Calculated properties

[DFT (r2SCAN)] Y3HfRh4 [P4/mmm, tetragonal]: energy of the cheapest swap of two unlike atoms = 0.05 eV
[DFT (r2SCAN)] MgCuSn [F-43m]: energy of the cheapest swap of two unlike atoms = 1.41 eV
[hybrid DFT (HSE06)] chalcopyrite ZnSnP2 [I-42d, tetragonal]: energy of the cheapest swap of two unlike atoms = 0.84 eV
[DFT (r2SCAN)] Nb5InC2 [Immm, orthorhombic]: energy of the cheapest swap of two unlike atoms = 2.59 eV
[r2SCAN+rVV10] MgBeSn2As4 [I-42m], elements: metals: energy of the cheapest swap of two unlike atoms = 0.38 eV
[DFT (r2SCAN)] ZrRuSb [F-43m, cubic]: energy of the cheapest swap of two unlike atoms = 1.00 eV
[DFT (r2SCAN)] NiAs-type FeSb (remark: another defect is cheaper): energy of the cheapest swap of two unlike atoms = 3.43 eV
[DFT (r2SCAN)] Ca2Ni3 [Cmce, orthorhombic]: energy of the cheapest swap of two unlike atoms = 2.30 eV
[DFT (r2SCAN)] ScMn2B2 [I4/mmm]: energy of the cheapest swap of two unlike atoms = 3.22 eV
[DFT (r2SCAN)] Fe5Ni3 [P4/mmm, tetragonal], elements: metals: energy of the cheapest swap of two unlike atoms = 0.35 eV
[DFT (r2SCAN)] LaCuZnP2 [P3m1, trigonal]: energy of the cheapest swap of two unlike atoms = -0.01 eV
[DFT (r2SCAN)] Nb3Bi [Pm-3n]: energy of the cheapest swap of two unlike atoms = 2.32 eV
[DFT (r2SCAN)] YIrSi [P2_13, cubic]: energy of the cheapest swap of two unlike atoms = 2.77 eV
[DFT (r2SCAN)] Hf2FeGe2 [C2/m, monoclinic]: energy of the cheapest swap of two unlike atoms = 1.70 eV
[DFT (r2SCAN)] Ca5Al5Sn [P-6m2, hexagonal]: energy of the cheapest swap of two unlike atoms = 0.89 eV
[DFT (r2SCAN)] HfNiRh2 [P4/mmm, tetragonal]: energy of the cheapest swap of two unlike atoms = 0.12 eV
[hybrid DFT (HSE06)] HfTaN3 [Pnma, orthorhombic]: energy of the cheapest swap of two unlike atoms = 0.65 eV
[hybrid DFT (HSE06)] AgMg2GaSe4 [I-42m, tetragonal]: energy of the cheapest swap of two unlike atoms = 0.44 eV
[DFT (r2SCAN)] La2AlTe [Cmcm, orthorhombic]: energy of the cheapest swap of two unlike atoms = 1.13 eV
[DFT (r2SCAN)] Mn2Ge [Pnma, orthorhombic]: energy of the cheapest swap of two unlike atoms = 1.94 eV
[DFT (r2SCAN)] Fe2Ge3 [R-3c, rhombohedral]: energy of the cheapest swap of two unlike atoms = 1.74 eV
[r2SCAN+rVV10] AuGeTe [Pmn2_1, orthorhombic]: energy of the cheapest swap of two unlike atoms = 0.73 eV
[r2SCAN+rVV10] AgSbSe3 [C2/m, monoclinic]: energy of the cheapest swap of two unlike atoms = 0.53 eV
[r2SCAN+rVV10] AgMg2AlSe4 [I-42m, tetragonal]: energy of the cheapest swap of two unlike atoms = 0.46 eV